{"compound": "Zr3Al4C6", "space_group": "R-3m", "method": "r2SCAN meta-GGA", "magnetic moment [μB/atom]": 0.0}
{"compound": "monoclinic LiOH·3H2O", "space_group": "Cm", "method": "r2SCAN+rVV10", "V/N [Å3/atom]": 8}
{"compound": "tetragonal Cs2BaGe4", "space_group": "I4/mcm", "method": "r2SCAN+rVV10", "V/N [Å3/atom]": 37}
{"compound": "Ni4MnO5", "space_group": "I4/mmm", "method": "r2SCAN+U", "theoretical smallest direct band-gap energy E_g,dir [eV]": 2.29}